vdW-DF-cx predicts that a (11-20) slab of ordered TiSe$_{0.5}$S$_{0.5}$ (space group P-6m2) (t$_{film}$ = 8.2 Å) has a workfunction of 3.56 eV.
DFT (LDA) predicts that a 2D sheet of rhombohedral CrBr$_{3}$ (2L) has an electron affinity of 5.05 eV.
DFT-PBEsol predicts that a manganese atom occupying an iron lattice site in L21 TaFe$_{2}$Al (1 in every 16 substituted) has a lattice parameter along the a axis of 5.849 Å, an average bond length at the dopant site (8 nearest neighbors) of 2.529 Å and a ΔV$_{atom}$/V$_{atom}$ of 0.121 %.
PET-OMAD-S (machine-learned potential) predicts that the (100) surface of PbSi2Ge3 (space group I-4m2) (6.2 Å film) has a specific surface energy of 0.78 J/m2.
HSE06@PBE gives a 2D sheet of W$_{2}$MoS$_{6}$ (space group Cm) (2L) a theoretical E$_{gap}$ of 1.85 eV.
HSE06@PBE gives a 2D sheet of Sb$_{6}$SSe$_{2}$Te$_{6}$ (space group Cm) (2L) (remark: doubtful) a valence band maximum below the vacuum level of 4.51 eV.
WC predicts that Ta substituting for Nb in NbN (space group Amm2) (under -1.2% of biaxial strain in the (10-10) plane, 6.25% Ta) has a density of states within about 0.4 eV of the Fermi energy of 0.131 states/eV per atom.
DFT (LDA) predicts that ordered W$_{0.5}$Mo$_{0.5}$Te$_{2}$ (space group Pmma) has an incompressibility of 52 GPa.
DFT-PBEsol predicts that a (10-10) slab of wurtzite Si$_{0.5}$Ge$_{0.5}$ (H-terminated 13.5 Å slab) has a valence band maximum below the vacuum level of 4.31 eV.
optB88-vdW predicts that a 2D sheet of ordered GaTe$_{0.5}$Se$_{0.5}$ (space group R3m) (1 monolayer) (remark: doubtful) has an electron affinity of 3.95 eV.
DFT-PBEsol predicts that a (11-20) slab of CuPt-ordered In$_{0.5}$Al$_{0.5}$P (t$_{film}$ = 4.0 Å) has a valence band maximum below the vacuum level of 5.74 eV.
DFT-PBEsol gives a (110) slab of fluorite-type PtAl$_{2}$ (space group Fm-3m) (t$_{film}$ = 10.4 Å) a specific surface energy of 1.52 J/m2.
DFT (LDA) gives neutral carbon in an interstitial position in TaWMoN$_{3}$ (space group R3) (periodic cell with 24 atoms) a density of states within about 0.4 eV of the Fermi energy of 0.402 states/eV per atom.
DFT-PBEsol gives ZnCdRh$_{4}$O$_{8}$ (space group F-43m) an incompressibility of 189 GPa.
PET-OMAD-S (machine-learned potential) predicts that Ga$_{5}$N$_{2}$P$_{2}$As (space group R3m) has a frequency of the lowest Γ-point optical mode (negative values denote imaginary frequencies) of 47.90 cm-1.
optB86b-vdW predicts that a (010) slab of lautite (CuAsS) (space group Pnma) (t$_{film}$ = 7.5 Å) has a workfunction of 5.16 eV.
DFT-PBE gives Cd$_{3}$Zn$_{2}$Se$_{4}$Te (space group Cm) an incompressibility of 47 GPa.
DFT-PBE predicts that a germanium atom occupying an indium lattice site (site 4 of 6) in In$_{6}$N$_{5}$P (space group Cm) (1 in every 18 substituted) has a lattice parameter along the a axis of 13.55 Å, a b of 3.649 Å, a unit cell dimension c of 8.698 Å, an average bond length at the dopant site (4 nearest neighbors) of 2.042 Å and a ΔV$_{atom}$/V$_{atom}$ of -1.003 %.
DFT-PBE predicts that a (100) slab of HfNiSi$_{2}$ (space group Pmn2$_{1}$) (t$_{film}$ = 3.9 Å) has an avg. NN distance r$_{NN}$ of 2.411 Å, a geometric slab thickness excluding atomic radii of 2.331 Å and a smallest interatomic separation of 2.301 Å.
AM05 predicts that a (100) slab of MoSi2-type Ti$_{2}$Pd (space group I4/mmm) (t$_{film}$ = 7.7 Å) has a density of states within about 0.2 eV of the Fermi energy of 1.266 states/eV per atom.
DFT-PBE predicts that a (11-20) slab of TiTaAlC (space group P6$_{3}$mc) (t$_{film}$ = 7.7 Å) has an avg. NN distance r$_{NN}$ of 2.260 Å, a geometric slab thickness excluding atomic radii of 6.134 Å and a smallest interatomic separation of 2.037 Å.
DFT (LDA) gives a sulfur atom occupying a nitrogen lattice site (next to 3 Ge) in ordered Ge$_{1.5}$Si$_{1.5}$N$_{4}$ (space group P-6) (1 in every 16 substituted) a theoretical maximum gap around the Fermi energy of 1.982 eV and a theoretical energy gap between occupied and unoccupied states of 0.000 eV.
DFT-PBEsol gives a tellurium atom occupying a phosphorus lattice site in MnP-type FeP (space group Pnma) (1-in-16 doping, with +4.5% equibiaxial strain parallel to (001)) a ΔE$_{sub}$ of 1.97 eV.
EAM (force field) gives a (010) slab of FeCoNi (space group Imm2) (t$_{film}$ = 5.2 Å) a specific surface energy of 1.84 J/m2.
DFT (LDA) predicts that a (001) film of InGaBi2 (about 15 Å thick) (remark: doubtful) has a density of states within about 0.2 eV of the Fermi energy of 0.364 states/eV per atom.
DFT-PBEsol predicts that a (11-20) slab of ordered Ta$_{0.5}$Nb$_{0.5}$C (space group P-6m2) (t$_{film}$ = 7.6 Å) has a workfunction of 3.88 eV.
DFT-PBE predicts that a neutral vacancy on the indium sublattice (site 1 of 2) in ordered In$_{0.5}$Ga$_{0.5}$N (space group P3m1) (32-atom supercell, +2.4% in-plane biaxial strain, (0001)-oriented in the ordered crystal's frame) has a total spin magnetic moment of the cell of 2.9 μB and a maximum local spin moment of 0.245 μB.
DFT-PBEsol predicts that Y$_{3}$Si$_{2}$I (space group P-3m1) has a lattice parameter along the a axis of 4.136 Å, a unit cell dimension c of 10.61 Å, a theoretical density of 4.749 g/cm3, an avg. NN distance r$_{NN}$ of 2.879 Å and a smallest interatomic separation of 2.774 Å.
HSE06@PBE predicts that the (001) surface of GaNbO4 (space group C2/m) (6.3 Å film) has a theoretical E$_{gap}$ of 5.55 eV.
DFT-PBEsol gives a (110) slab of KHg$_{2}$ (space group Imma) (t$_{film}$ = 4.3 Å) (remark: doubtful) a density of states within about 0.2 eV of the Fermi energy of 0.576 states/eV per atom.
HSEsol predicts that a (100) slab of ordered InAs$_{0.5}$Sb$_{0.5}$ (space group Pmn2$_{1}$) (t$_{film}$ = 4.5 Å) has an electron affinity of 3.60 eV.
PET-MAD-S 1.6 (machine-learned potential) gives a (110) slab of WGeSi (space group I4mm) (t$_{film}$ = 6.9 Å) a specific surface energy of 1.81 J/m2.